Computed values

Calculations on InHCl2 (R-3m) with PBEsol yield a volume per atom of 31.1 Å3/atom.
Calculations on Al2GaN3 (P3m1, no. 156) (pressurized to 1.5 GPa) with r2SCAN yield a volume per atom of 10.7 Å3/atom.
With rVV10, we obtain for GeSc4STe6 (P-3m1, no. 164) a volume per atom of 28.6 Å3/atom.
Calculations on Al7As5Sb2 (R3m, no. 160) with HISS yield a volume per atom of 24.4 Å3/atom.